DFT results

compound	symmetry	case	theory	remark	surface energy σ [J m⁻²]
Mn2SiGe	P21	(001) surface, 4.6 Å film	SevenNet-l3i5 (machine-learned potential)	-	1.49
lithium-intercalated graphite (LiC$_{6}$)	-	(10$\bar{1}$0) surface, 11.2 Å thick film	MACE-MPA-0 (machine-learned potential)	-	3.66
In3PAs2	P3m1	(11-20) surface, 8.5 Å film	PW91	doubtful: it includes the strain energy of another functional's geometry	0.48
CaF2-type CoSi$_{2}$	-	(111) surface, 18.4 Å thick film	GGA-PBEsol	-	1.75
ZrPtSi	Pnma	(001) surface, 11.4 Å thick film	PW91	doubtful: it includes the strain energy of another functional's geometry	2.40
TaNbSe$_{3}$	P2$_{1}$/m	(010) surface, 5.2 Å thick film	PET-MAD-S 1.6 (machine-learned potential)	-	0.82
BaWO$_{4}$	I4$_{1}$/amd	(110) surface, 11.3 Å thick film	PET-OMat-S (machine-learned potential)	-	0.36
InGaO$_{3}$	R$\bar{3}$	(0001) surface, 14.3 Å thick film	SevenNet-l3i5 (machine-learned potential)	-	0.98
TiMo	Cmmm	(010) surface, 9.3 Å thick film	r2SCAN meta-GGA	-	2.32
LuSc$_{2}$N$_{3}$	P$\bar{3}$m1	(10$\bar{1}$0) surface, 8.4 Å thick film	GGA-PBEsol	-	3.40
NaLaCd$_{4}$P$_{4}$	P2/m	(100) surface, 7.0 Å thick film	GGA-PBE	doubtful: it includes the strain energy of another functional's geometry	0.41
NiSi	Pmmn	(010) surface, 4.9 Å thick film	BLYP	-	1.05
In$_{2}$Al$_{3}$P$_{4}$As	R3m	(11$\bar{2}$0) surface, 4.0 Å thick film	r2SCAN meta-GGA	doubtful: it includes the strain energy of another functional's geometry	0.67
face-centered cubic Tc	-	(001) surface, 9.7 Å thick film	GGA-PBE	-	2.95
SrCa3O4	R-3m	(11-20) surface, 3.4 Å film	rigid-ion Morse (force field)	-	1.26
Ca$_{2}$Au$_{2}$Pb	P4/mbm	(100) surface, 11.9 Å thick film	PET-OMAD-S (machine-learned potential)	-	0.78
CoNi$_{2}$Al$_{3}$	P2$_{1}$/m	(010) surface, 8.0 Å thick film	MEAM (force field)	-	1.46
InAlO$_{3}$	Cc	(010) surface, 9.2 Å thick film	GGA-PBE	-	1.14
theta-TaN	P-6m2	(11-20) surface, 8.8 Å film	GGA-PBE	doubtful: it includes the strain energy of another functional's geometry	3.13
WP2	C2/m	(100) surface, 7.4 Å film	PET-OMAD-S (machine-learned potential)	-	1.73
alpha-V2O5	Pmmn	(010) surface, 17.3 Å film	PET-OMat-S+D3(BJ) (machine-learned potential)	-	0.85
Nb$_{2}$Cr$_{2}$CN	P4mm	(110) surface, 6.4 Å thick film	PET-OMat-S (machine-learned potential)	-	1.62
ordered AlP$_{0.5}$As$_{0.5}$	P3m1	(11$\bar{2}$0) surface, 11.9 Å thick film	MACE-MPA-0 (machine-learned potential)	-	0.64
AlIn$_{5}$As$_{6}$	Cm	(010) surface, 19.2 Å thick film	GGA-PBEsol	-	0.55